Simulation summary

1. ScWOs (space group Imma): r2SCAN+rVV10 atomic volume 17.3 Å3/atom
2. Mg3Ga2Ge3 (magnesium gallium germanide) (space group Pnma), (114) facet: r2SCAN surface energy σ 0.66 J/m2
3. (112) ordered InAs0.5P0.5 surface (space group P-4m2): r2SCAN r2SCAN energy change on adsorption of H2 without dissociation -0.05 eV
4. Na2Ca3Al2F14 (space group I213): r2SCAN+rVV10 ΔEf -3.92 eV atom⁻¹